DFT results

PET-MAD-S 1.6 (machine-learned potential) gives Sc3Y2AlN6 [C2/m] a V/N of 12.0 Å³ per atom.